Calculated properties

Co5Cu3 in R-3m, No. 166, +2.25% (0001) biaxial strain, out-of-plane dimension fixed; DFT-PBEsol; total magnetic moment per atom 1.1 μ_B/atom
Ru6CoRh in Pm-3; DFT-PBEsol (remark: doubtful); total magnetic moment per atom 0.1 μ_B/atom
FePd4Ni4 in C2/m; DFT-PBEsol; total magnetic moment per atom 0.8 μ_B/atom
Sr3Ni2O5 in Cmmm, No. 65; BEEF-vdW; total magnetic moment per atom 0.0 μ_B/atom
V2FeCo in P4/mmm, No. 123, at the lattice parameters of Ti2FeCo; rMS-RPBEl; total magnetic moment per atom 0.7 μ_B/atom
IrTl2BiO8 in Cmmm, No. 65; r2SCAN+SOC; total magnetic moment per atom 0.1 μ_B/atom
CsRb2MnO4 in I-42m, No. 121; SCAN; total magnetic moment per atom 0.2 μ_B/atom
uranium diantimonide (USb2) in P4/nmm, No. 129, +1.5% uniaxial strain parallel to [110]; DFT-PBEsol; total magnetic moment per atom 0.0 μ_B/atom
TiHf2VO8 in C222, No. 21, +2% (100) biaxial strain, out-of-plane dimension fixed; HSE12; total magnetic moment per atom 0.1 μ_B/atom
PuAl3 in Pm-3m, +4.5% biaxial strain in the (001) plane; DFT-PBEsol; total magnetic moment per atom 0.0 μ_B/atom
Ba3FeSn2O9 in P-3m1, No. 164; DFT (r2SCAN); total magnetic moment per atom 0.3 μ_B/atom
manganese(II) molybdate (MnMoO4) in C2/c, No. 15, at the lattice parameters of CuMoO4; rVV10; total magnetic moment per atom 0.8 μ_B/atom
Fe2Sn in P63/mmc, No. 194; BEEF-vdW; total magnetic moment per atom 1.4 μ_B/atom
molybdenum(IV) bromide (MoBr4) in C2/m, No. 12, +0.8% uniaxial strain parallel to [001]; HISS; total magnetic moment per atom 0.2 μ_B/atom
TiCu2Al in P4/mmm, No. 123; LAK; total magnetic moment per atom 0.2 μ_B/atom
Rh2CoBi in I4/mmm, No. 139, uud spin arrangement; DFT-PBEsol; total magnetic moment per atom 0.2 μ_B/atom